reaction Cu(hfac)2(g) + 21/8 O2(g) → Cu(s) + 5/2 CF4(g) + 7/4 CO2(g) + 23/4 CO(g) + 2 HF(g), hfac: hexafluoroacetylacetonate by ωB97M-V with measured sublimation enthalpies (remark: this method missed its lab check) => reaction enthalpy at 298 K -10.43 eV
GeS2 in the amorphous state, reaction S-S + CH3OH → S-OCH3 + H-S of one molecule with one S-S bond, avg. over 3 typical bond sites by r²SCAN+rVV10 (remark: barely checked against measurements; a learned potential made the glass; probably about 0.2 eV too low, to judge by coupled cluster on molecules) => transition-state energy (relative to the free gas and the empty glass) 2.50 eV, activation barrier (from the molecule's lowest state beside the bond) 2.89 eV
bare (-111) surface of monoclinic ZrO2, surface O atom (bonded to 2 Zr, and to Ta of the adsorbate; 0.1 Å above the adsorbate-free surface's top heavy atom) beside intact adsorbed Ta(NMe2)5, surface coverage 0.75 nm⁻² by PBEsol ΔSCF on r²SCAN+rVV10 geometries (remark: its lab check passed, but had no case like this; partly dissociated, with a bond stretched by over 18%) => core-level O 1s binding energy (from the vacuum level of the adsorbate-free surface, calibrated to one measured line) 535.13 eV, core-level O 1s binding-energy shift (relative to the substrate's own line) -0.21 eV
4H-SiC (P63mc), Ga on Si's site next to interstitial H, 4H polytype, charge -1, spin 1/2, on the quasi-cubic site of Si, about Cs symmetry, nucleus: Si with 4 C at 1.88 to 1.89 Å, 3.97 Å from the atom with the most spin by PBEsol on HSE06 geometries (remark: this charge is never the stable one; the isotropic part lacks core polarization) => isotropic ²⁹Si hyperfine coupling a -30.6 MHz, axial ²⁹Si hyperfine coupling b (A∥ = a + 2b) -3.11 MHz
AlI3 adsorbed on the Al-terminated Al3Ti(110) surface pre-covered by 10.0 Cl nm⁻², surface cell area 1.4 nm² by rev-vdW-DF2 (remark: this method missed its lab check on clean surfaces; the surface itself rearranges; an adsorbed state may be short-lived; it may split as it lands; the layer has a lower arrangement that the search missed; may include a further rebuilding of the surface; it binds differently on the clean surface) => change in adsorption energy from the clean surface (positive if weaker) 1.54 eV
wurtzite ZnO, substitutional Tc impurity at the Zn site, charge +1, spin 2, about Cs symmetry, nucleus: O with 3 Zn at 1.95 to 1.98 Å and 1 Tc at 2.19 Å, 2.19 Å from the atom with the most spin by HSE => principal ¹⁷O hyperfine value (smallest in size) -17.5 MHz, principal ¹⁷O hyperfine value (middle in size) -20.1 MHz, principal ¹⁷O hyperfine value (largest in size) -25.4 MHz, core-polarization part of the isotropic ¹⁷O hyperfine coupling 3.93 MHz
Cl(ads) on NiSi2(111) (Si termination, CH3 precoverage 5.2 nm⁻²), surface cell area 1.15 nm² by optB88-vdW//rev-vdW-DF2 (remark: the same calculation in rev-vdW-DF2 missed its lab check on clean surfaces) => adsorption energy (negative if bound) -3.59 eV, change in adsorption energy from the clean surface (positive if weaker) -0.03 eV
reaction SiH3N(CH3)2* → SiH2N(CH3)2* + H* on Si-terminated IrSi(011) (axes b < a < c) precovered with 3.8 PF3 per nm², surface cell area 1.57 nm² by harmonic transition-state theory on optB88-vdW//rev-vdW-DF2 (remark: the same calculation in rev-vdW-DF2 missed its lab check on clean surfaces' barriers; the layer rearranges into a higher form than its reference, and a lower one may exist; any barrier to entering the layer is left out; may be too fast, as any rise to the separated fragments isn't counted) => log10 of the reaction probability per collision from the gas (300 °C, if the layer doesn't block it) -2.9
the reaction Ru(C2H5)Cp(CO)2* → Ru(C2H4)Cp(CO)2* + H* on Ru(0001) precovered with 7.5 CO per nm², 1.59 nm² cell by r²SCAN+rVV10//rev-vdW-DF2 (remark: the same calculation in rev-vdW-DF2 missed its lab check on clean surfaces' barriers) => activation barrier from the adsorbed reactant 0.95 eV, energy of the transition state relative to the gas-phase reactant -1.98 eV, energy of the transition state less that on the clean surface, both relative to the gas 0.62 eV
ordered Hf0.5Zr0.5O2 (Pc), substitutional C impurity at the O site next to a substitutional F impurity at the O site, polar orthorhombic phase, Hf and Zr in alternate (001) planes, charge 0, spin 1/2, on the O site with 1 Hf and 2 Zr at a mean 2.11 Å and the O site with 2 Hf and 2 Zr at a mean 2.19 Å, about C1 symmetry, nucleus: Zr with 6 O at 2.04 to 2.32 Å and 1 C at 2.22 Å, 2.22 Å from the atom with the most spin by HSE (remark: this charge is never the stable one; the isotropic part is numerically unsure by about 3 MHz; the isotropic part lacks core polarization) => isotropic ⁹¹Zr hyperfine coupling a -36.6 MHz
a bilayer of ZrSSe (S-Zr-Se from the bottom) on HfSe2 in AbC AbC stacking, sites lettered from the bottom, anions in capitals, strained to a common lattice by optB86b-vdW (remark: not checked against measurements; sensitive to the choice of valence shells) => interlayer spacing between the facing atomic planes 2.976 Å
BN (F-43m), interstitial Fe, charge +1, 1 unpaired electron, no free-carrier scattering, 1e20 defects/cm³, 300 K, relaxation-time approximation by r²SCAN + T-matrix and Boltzmann transport (remark: this method missed its lab check on dopants that give free carriers; the defect's scattering is probably a little low; leaves out scattering by the defect's spin or reorientation; rough, as an atom is too loosely held to be harmonic) => phonon frequency (below which 50% of the heat is carried) 15 THz, phonon mean free path (below which 50% of the heat is carried) 31 nm
wurtzite-structure AlN with 6.25% anion-site occupancy by oxygen and 2.08% charge-compensating metal-site vacancies, (0001) film at +2% biaxial strain, Al47N45O3 cell, uniform polarization reversal through the layered hexagonal structure by r²SCAN (remark: the same calculation in r2SCAN+rVV10 missed its lab check; real films switch at far lower fields) => intrinsic coercive field from the path's steepest slope (forward) 29.4 MV/cm, intrinsic coercive field from the path's steepest slope (backward) 29.4 MV/cm
C96H54 model of a-C:H at 36 at% H, reaction C=C + HBr → C(Br)-CH of one molecule with one C=C bond, at one 1.34 Å bond picked as typical, with the attacked C bonded to 1 H and 2 C, and the double bond's other C to 3 C at angles of 114° and 123° to the bond by transition-state theory on r²SCAN+rVV10 (remark: not checked against measurements; the glass is a bond-switching model; other bonds change too; the highest of 2 saddles; the molecule is no longer intact at the start; no tunnelling or back reaction) => log10 of the prefactor in s⁻¹ (including the zero-point term, 25 °C) 12.2, log10 of the prefactor in s⁻¹ (including the zero-point term, 400 °C) 12.3, log10 of the prefactor in s⁻¹ (including the zero-point term, 900 °C) 12.4
bond-breaking step that turns adsorbed CHC(CH)N into adsorbed CHCCH plus nitrogen adatom on Co/Si-terminated CoSi2(110) by r²SCAN+rVV10//rev-vdW-DF2 (remark: the same calculation in rev-vdW-DF2 missed its lab check; the surface itself rearranges) => activation barrier from the adsorbed reactant 1.96 eV
all-amorphous Al2O3-on-In3GaZn2O8 stack, In atom (bonded to 4 O at 2.14 to 2.44 Å and 1 Ga at 2.71 Å; 1.9 Å from the defect's centre; 0.3 Å into the amorphous In3GaZn2O8 from the interface) at an O vacancy (charge 0; 1.1 Å into the amorphous In3GaZn2O8 from the interface) in a stack by PBEsol ΔSCF on HSE06 geometries (remark: atoms' shifts narrowly missed their lab check; one small model of the interface; includes a wider rearrangement of the stack; atoms move off their sites) => core-level In 3d binding-energy shift (relative to the mean line inside the amorphous In3GaZn2O8 without the defect) -0.13 eV, initial-state part of the In 3d shift (relative to the mean line inside the amorphous In3GaZn2O8 without the defect) 0.20 eV, final-state (screening) part of the In 3d shift (relative to the mean line inside the amorphous In3GaZn2O8 without the defect) -0.33 eV
gaseous Ti(MeCp)I3, name: triiodo(methylcyclopentadienyl)titanium by binary-encounter-Bethe (BEB) theory on G0W0 levels//ωB97X-D3(BJ) (remark: not checked against measurements) => electron-impact ionization rate coefficient (Maxwellian electrons, kT = 2 eV) 2.1e-15 m³/s, electron-impact ionization rate coefficient (Maxwellian electrons, kT = 3 eV) 1.3e-14 m³/s, electron-impact ionization rate coefficient (Maxwellian electrons, kT = 5 eV) 7.1e-14 m³/s, electron-impact ionization rate coefficient (Maxwellian electrons, kT = 10 eV) 3e-13 m³/s
In-Ga-Zn oxide (amorphous, 3:2:1 metal atomic ratio), H atom (neighbours Ga at 1.63 Å (which has 3 O), In at 2.02 Å (5 O); nearest O at 2.68 and 2.79 Å) at an O vacancy holding one H (charge +1; as H on metal; the missing O was bonded to 1 In, 2 Ga and 1 Zn; nearest metals Ga at 1.9 Å, In at 2.4 Å, Zn at 2.5 Å, Ga at 2.6 Å and Ga at 3.5 Å) by HSE06 on r²SCAN geometries (remark: such values missed their lab check, which had only other elements; a learned potential made the glass) => quadrupole coupling C_Q of ²H 0.081 MHz, field-gradient asymmetry η 0.13
AlH(acac) adsorbed on Al/Cu-terminated η2-CuAl(001) (axes b < c < a), acac: acetylacetonate by rev-vdW-DF2 => net Bader charge on the adsorbate -1.07 e, work function change on adsorption (one adsorbate per 1.23 nm²) -0.09 eV, highest harmonic wavenumber of the adsorbate 3064 cm-1
In-Ga-Zn oxide (amorphous, 1:3:6 metal atomic ratio), O atom (bonded to 4 Zn; 3.35 Å from the defect) at interstitial H (charge +1; as a hydroxyl; nearest metals Ga at 2.4 Å, Ga at 2.5 Å, Zn at 2.6 Å, Zn at 2.7 Å and Ga at 2.9 Å) by HSE06 on r²SCAN geometries (remark: such values missed their lab check; a learned potential made the glass) => quadrupole coupling C_Q of ¹⁷O 1.67 MHz
Cl transfer to the surface (Si2Cl6* → SiCl2SiCl3* + Cl*) on the Si-terminated (112) slab of tetragonal MoSi2 with a preadsorbed F layer of 12.1 atoms nm⁻², surface cell area 1.24 nm² by RPBE//rev-vdW-DF2 (remark: the surface itself rearranges; the layer rearranges into a higher form than its reference, and a lower one may exist; may include a further rebuilding of the surface; the reactant is unbound in this method, so this means little) => activation barrier from the adsorbed reactant 5.86 eV
intermetallic Pd2Al3 (P-3m1), free-standing (11-20) slab, 0.21 nm thick,, 1-atomic-layer slab by r²SCAN (remark: this method missed its lab check on elements' work functions) => work function 4.47 eV
gallium antimonide GaSb (F-43m), [111] tensile test at a constant confining pressure of 4 GPa, other stresses relaxed, stress and strain measured from the hydrostatically compressed state by r²SCAN (remark: not checked against measurements) => ideal tensile strength (first peak of the true stress) 14.6 GPa, engineering tensile strain at the peak stress 20 %
amorphous In-Ga-Zn oxide (In:Ga:Zn = 2:3:1), Ga atom (bonded to 5 O; 3.81 Å from the defect) at interstitial H (charge -1; as a hydroxyl; nearest metals In at 2.6 Å, Ga at 2.8 Å, In at 2.9 Å, Ga at 3.0 Å and In at 3.1 Å) by r²SCAN (remark: not checked against measurements; a learned potential made the glass; metals trap two of the electrons, and in HSE06 such forms are almost never as stable as charge +1; includes a lasting rearrangement of the glass; without the cell's charged background, about 0.2 eV higher per unit of positive charge; with the core hole its sign may differ) => initial-state Ga 1s binding-energy shift (relative to its element's mean in the defect-free film) 0.02 eV, initial-state Ga 1s binding-energy shift (relative to the same atom without the defect) -0.19 eV
(0001) surface of β-Si3N4 bearing 6.0 NH2 and 6.0 NH per square nanometer, band of the antisymmetric Si-N stretch of N bonded to Hf and two Si (one mode per cell) at the reacting site after the step N-H* + HfBr4 → N-HfBr3* + HBr, cell area 1.5 nm² by r²SCAN+rVV10 (remark: such values missed their lab check in r2SCAN+rVV10; the product may have lower forms) => harmonic wavenumber 1049 cm-1, harmonic wavenumber with D in place of H 1047 cm-1
5-fold site on the ScF3(100) surface, reaction ScI* + F* + SiI4(g) → ScI2* + SiFI3(g) at a top Sc atom (originally bonded to 5 F), 1.62 nm² surface cell by RPBE//r²SCAN+rVV10 (remark: not checked against measurements; a state may be metastable; includes a rearrangement of the surface) => reaction energy of the ligand's uptake 0.36 eV
In-Ga-O in the amorphous phase (In:Ga at. ratio 1:1), O atom (neighbours Ga at 1.90 Å (which has 4 O), Ga at 1.93 Å (4 O), Ga at 1.98 Å (5 O); 2.38 Å from the defect) at an O vacancy (charge 0; the missing O was bonded to 3 Ga; nearest metals Ga at 1.5 Å, Ga at 1.6 Å, Ga at 2.4 Å, In at 3.4 Å and Ga at 3.4 Å), convolved with a 1 eV broadening function, energies calibrated on the observed peak of ZnO by r²SCAN with a full core hole (remark: not checked against measurements; a learned potential made the glass) => peak cross-section of the O K-edge absorption (the only peak) 1.30 Mb
cubic Sc2O3 (Ia-3), substitutional Mg impurity at the Sc site next to a substitutional Zr impurity at the Sc site, ground-state structure at each charge state q by r²SCAN (remark: not checked against measurements) => lowest principal value of the elastic dipole (positive if it expands the crystal) (charge 0) -0.3 eV, middle principal value of the elastic dipole (positive if it expands the crystal) (charge 0) -0.1 eV, highest principal value of the elastic dipole (positive if it expands the crystal) (charge 0) 0.7 eV
the aqueous reaction H2O2 + In(OH)2(OInCl2(H2O))(H2O) → InCl2(OOH)(H2O) + In(OH)3(H2O), undissociated molecules at 1 mol/L in pure water, no explicit solvent by r²SCAN-D4/SMD//B3LYP-D4 (remark: checked against only a few measurements) => Gibbs energy of reaction at 25 °C 49.1 kJ/mol
Zr (P63/mmc), Sn on Zr's site by PBEsol on r²SCAN geometries (remark: not checked against measurements) => solution energy (against bulk Sn) -1.39 eV
In-Ga-Zn oxide (amorphous, 3:1:1 metal atomic ratio), O atom (of a hydroxyl; neighbours Ga at 1.93 Å (which has 5 O), Ga at 2.11 Å (6 O), In at 2.62 Å (6 O); H at 0.982 Å; 0.98 Å from the defect) at interstitial H (charge +1; as a hydroxyl; nearest metals Ga at 2.4 Å, In at 2.6 Å, Ga at 2.6 Å, In at 2.9 Å and In at 2.9 Å) by HSE06 ΔSCF on r²SCAN geometries (remark: a learned potential made the glass; without the cell's charged background, about 0.2 eV higher per unit of positive charge) => core-level O 1s binding-energy shift (relative to its element's mean in the defect-free film) 1.11 eV
Zr(NMe2)4 adsorbed on hydroxylated β-Ga2O3(010), with 5.8 terminal OH and 5.8 bridging OH per nm², coverage 0.73 per nm², reacted: ZrC8H26N4 (with H2 from the surface, on O) by r²SCAN+rVV10 (remark: not checked against measurements; other products may be lower) => reactive adsorption energy from the gas (negative if exothermic) -3.39 eV